{"compound": "Σ3 asymmetric tilt grain boundary with (552) and (112) boundary planes about the [1-10] axis in CsCl-type RhAl", "method": "DFT (r2SCAN)", "remark": "not checked against measurements", "grain-boundary energy γ_GB [J/m²]": 1.597, "excess volume per unit area [Å]": 0.41}
{"compound": "CHOH* → CH* + OH* on Ir(211)", "method": "optB88-vdW//rev-vdW-DF2", "remark": "not checked against measurements", "reaction energy at infinite separation of the adsorbed species [eV]": -0.66}
{"compound": "monoclinic hafnium dioxide", "system": "B_Hf", "method": "DD-RSH-CAM", "remark": "this method missed its lab check on levels", "luminescence band width at room temperature for capture of an electron by the defect with charge 0 [eV]": 0.80}
{"compound": "hcp-Ru STGB (11-21)[1-100] with Ta solute", "system": "area per solute atom of 0.84 nm²", "method": "RPBE", "remark": "only its sign in r2SCAN was checked against measurements", "ΔW_sep per solute atom (Rice-Wang), solute at the most stable site of either fracture surface, negative for embrittlement [eV]": -0.17}
{"compound": "layered hexagonal ZnO doped with 16.7 cat% Mg, held flat", "system": "in-plane lattice fixed to that of wurtzite (0001) at 0% biaxial strain, one Zn40Mg8O48 special quasirandom structure", "method": "HSE06 on r²SCAN+rVV10 geometries", "remark": "not checked against measurements", "energy of the highest occupied state measured from the wurtzite film's, with the anions as the common reference [eV]": 0.14, "bottom of the conduction band relative to that in the wurtzite film after aligning at the anion sites [eV]": 0.48}
{"compound": "hydroxylated (0001) surface of α-Al2O3 with a bridging OH density of 15.3 nm⁻²", "system": "reaction Ru(chd)(CO)3 → Ru(chd)(CO)2* + CO (neutral ligand's displacement; chd = 1,3-cyclohexadiene), slab model with a 1.37 nm² lateral cell", "method": "HSE06-D3(BJ)//r²SCAN+rVV10", "remark": "not checked against measurements", "E_ads before reaction (negative = bound) [eV]": -0.85, "reaction energy from separated reactants to separated products [eV]": 0.98, "ΔE_rxn from the separated reactants to the separated products, at the most favourable site found [eV]": 0.47, "reaction energy from separated reactants to adsorbed products, before desorption [eV]": 0.70, "desorption energy of the gaseous product [eV]": 0.28}
{"compound": "Mo2N(001) slab (β phase, Mo/N termination) with CH2C adsorbed", "method": "RPBE//rev-vdW-DF2", "remark": "the same calculation in rev-vdW-DF2 missed its lab check", "formation energy w.r.t. CH4(g) + H2(g) [eV]": 1.98}
{"compound": "gaseous Co(allyl)⁺", "system": "doublet, cation of: (allyl)cobalt", "method": "B2GP-PLYP-D3(BJ)//ωB97X-D3(BJ)", "relative electronic energy of the quartet state (doublet = 0) [eV]": 0.30}
{"compound": "a-InGaZnO (In:Ga:Zn = 3:1:1)", "system": "O atom (bonded to 2 In and 2 Zn; 2.67 Å from the defect) at an O vacancy (charge 0; the missing O was bonded to 2 In and 1 Zn; nearest metals In at 1.7 Å, Zn at 1.8 Å, In at 1.9 Å, In at 3.3 Å and Zn at 3.3 Å)", "method": "LAK on r²SCAN geometries", "remark": "such values missed their lab check; a learned potential made the glass; it may ionize in a larger cell; includes a lasting rearrangement of the glass", "C_Q(¹⁷O) [MHz]": -2.36}
{"compound": "low-density non-crystalline InGaZnO4 (mass density 5.24 g/cm³)", "system": "In atom (bonded to 5 O; to 6 O without the defect; 2.85 Å from the defect) at interstitial H (charge -1; as a hydroxyl; nearest metals Ga at 2.5 Å, In at 2.6 Å, In at 2.9 Å, Ga at 2.9 Å and In at 3.0 Å)", "method": "HSE06 on r²SCAN geometries", "remark": "such values missed their lab check, which had only other elements; a learned potential made the glass; metals trap two of the electrons, and in HSE06 such forms are almost never as stable as charge +1; includes a lasting rearrangement of the glass", "QCC C_Q for In-115 [MHz]": 159}
{"compound": "bare W(110)", "system": "ordered monolayer of the carboxylic acid C13H26O2 (R-COOH → RCOO* + ½ H2, R = dodecyl), 3.54 molecules per nm², 1 per cell", "method": "rev-vdW-DF2", "remark": "not checked against measurements", "Φ_bare [eV]": 5.07}
{"compound": "gas-phase dissociative ionization e⁻ + TiCp(NH2)2 → TiCp(NH2) + NH2⁺ + 2 e⁻", "method": "B2GP-PLYP-D3(BJ)//ωB97X-D3(BJ)", "remark": "not checked against measurements", "reaction threshold energy from thermochemistry at 0 K [eV]": 14.98}
{"compound": "gaseous methoxytrimethylsilane (SiMe3(OMe))", "system": "C atom (bonded to 3 H and O), isolated molecular species", "method": "r²SCAN ΔSCF on r²SCAN+rVV10 geometries", "C 1s XPS binding energy on the vacuum scale with single-line experimental calibration [eV]": 292.14, "C 1s XPS peak shift in binding energy, referenced to C with 4 bonded H neighbours in CH4 vapour [eV]": 1.30, "initial-state contribution to the C 1s core-level shift relative to C bonded to 4 H in gas-phase CH4 [eV]": 1.73, "screening term in ΔE_B(C 1s) relative to C bound to 4 H in CH4(g) [eV]": -0.43}
{"compound": "zinc-blende gallium(III) phosphide", "system": "Cl_i, in the lowest-energy configuration along its migration path", "method": "DFT (PBEsol)", "remark": "a rival form or path lies close; not checked against measurements", "relaxation volume (charge state +1, electron reservoir at the VBM) [Å3]": 23.3, "relaxation volume for q = +1, E_F at the CBM [Å3]": 19.9}
{"compound": "gas-phase silylation Ir(MeCp)(cod) + SiH4 → Ir(SiH3)(cod) + MeCpH", "system": "MeCpH: 1-methylcyclopentadiene, cod: 1,5-cyclooctadiene", "method": "ωB97M-V//ωB97X-D3(BJ)", "remark": "not checked against measurements", "enthalpy of the singlet transition state for step 2 of 2 relative to the separated reactants at 298 K [kJ mol⁻¹]": 116.7}
{"compound": "gaseous TeO", "system": "name: tellurium monoxide", "method": "binary-encounter-Bethe (BEB) theory on Hartree-Fock orbitals with an ωB97M-V threshold", "remark": "not checked against measurements", "total electron-impact ionization cross section at the peak [Å²]": 6.09, "energy of the electron-impact ionisation cross-section maximum [eV]": 67}
{"compound": "the reaction BH3* + Cl* → BH2* + HCl* on Rh(211)", "method": "harmonic transition-state theory on r²SCAN+rVV10//rev-vdW-DF2", "remark": "the same calculation in rev-vdW-DF2 missed its lab check on barriers; probably too high; no saddle, and the path may rise further; the slab's lower magnetic state isn't used; a reactant or product has no intact minimum", "log10(k_f/s⁻¹) at 200 °C, per site at unit coverages": -4.3, "log10(k_f/s⁻¹) at 300 °C, per site at unit coverages": -0.9, "log10(k_f/s⁻¹) at 400 °C, per site at unit coverages": 1.5}
{"compound": "reaction Cu(dmap)2* → Cu(CH3N(CH3)CH2C(CH3)O)(dmap)* + H* on Al-terminated θ-CuAl2(001) precovered with 3.8 CH3 per nm²", "system": "1.83 nm² cell, dmap: 1-dimethylamino-2-propoxide", "method": "optB88-vdW//rev-vdW-DF2", "remark": "the same calculation in rev-vdW-DF2 missed its lab check on clean surfaces' barriers; the barrier may be too high, as the path starts above the reactants' lowest state; the surface itself rearranges; the layer rearranges into a higher form than its reference, and a lower one may exist; the search may have missed a lower arrangement of the layer", "E_a,app (from the gas-phase reactant) [eV]": -3.18}
{"compound": "H-terminated Si(001)-(2×1) under +1.5% biaxial strain", "system": "neutral Sn atom on Si's site, simulation box cross-sectional area: 2.44 nm2", "method": "HSE06-D3(BJ)//r²SCAN+rVV10", "remark": "its k-points omit Γ, so the gap may be too wide", "calculated gap of the thin slab with its surface states (with Sn in the top atomic layer) [eV]": 1.68, "highest occupied level of the slab (with Sn in the top atomic layer, relative to vacuum) [eV]": -5.23, "lowest unoccupied level of the slab (with Sn in the top atomic layer, relative to vacuum) [eV]": -3.55, "calculated gap of the thin slab with its surface states (with Sn in the second atomic layer) [eV]": 1.69, "highest occupied level of the slab (with Sn in the second atomic layer, relative to vacuum) [eV]": -5.22, "lowest unoccupied level of the slab (with Sn in the second atomic layer, relative to vacuum) [eV]": -3.54}
{"compound": "c-elemental silicon", "system": "F_i, chemical potentials referenced to the elemental phases", "method": "hybrid DFT (HSE06)", "remark": "a lower state may be missing; not checked against measurements", "E_form (E_F at midgap) [eV]": -1.67, "q minimizing the formation energy E_f(q) at E_F = E_g/2 above the VBM [e]": 1, "defect formation energy ΔH_D,q (q = +1, E_F = E_V) [eV]": -2.24, "defect formation energy ΔH_D,q (q = -1, E_F = E_V) [eV]": -0.69}
{"compound": "amorphous In-Zn oxide (In:Zn = 1:3)", "system": "O atom (bonded to 1 In and 3 Zn; 2.65 Å from the defect) at an O vacancy (charge 0; the missing O was bonded to 2 In and 2 Zn; nearest metals In at 1.4 Å, Zn at 2.1 Å, In at 2.7 Å, Zn at 3.2 Å and Zn at 3.3 Å)", "method": "DFT (r2SCAN)", "remark": "such values missed their lab check; a learned potential made the glass; includes a lasting rearrangement of the glass", "C_Q(¹⁷O) [MHz]": 1.43, "asymmetry parameter of the nuclear quadrupole interaction": 0.23}
{"compound": "a-InGaZnO (In:Ga:Zn = 2:1:2)", "system": "In atom (neighbours O at 2.13, 2.16, 2.19, 2.25, 2.26 and 2.38 Å; nearest metal Zn at 3.10 Å; 4.49 Å from the defect) at an O vacancy (charge +1; the missing O was bonded to 2 In, 1 Ga and 1 Zn; nearest metals Ga at 1.8 Å, Zn at 1.9 Å, In at 2.7 Å, In at 2.8 Å and Zn at 3.3 Å)", "method": "LAK on r²SCAN geometries", "remark": "a learned potential made the glass; this form is never the stable one in HSE06", "s-orbital spin population in the atom's PAW sphere [electrons]": 0.002, "n_p↑ − n_p↓ within the atomic PAW sphere [electrons]": 0.001, "d-orbital spin population in the atom's PAW sphere [electrons]": 0.000}
{"compound": "Pca2_1 ZrO2 (011) slab in vacuum (8 cation layers)", "system": "polar axis ∥ c, H2O adsorbed on both sides (1 per side per 38 Å² cell), the positive side losing 1 H⁺ per cell to the negative side", "method": "r²SCAN+rVV10", "remark": "not checked against measurements; sensitive to the arrangement of H", "vacuum level difference between the polar faces (positive minus negative) [eV]": 0.12}
{"compound": "beta-trisilicon tetranitride", "system": "Cr_Si, charge 0, spin 1, about Cs symmetry, nucleus: Cr with 4 N at 1.79 to 1.84 Å, part of the defect and with the most spin", "method": "PBEsol on HSE06 geometries", "remark": "not checked against measurements", "eQV_zz/h at the ⁵³Cr nucleus [MHz]": 7.92}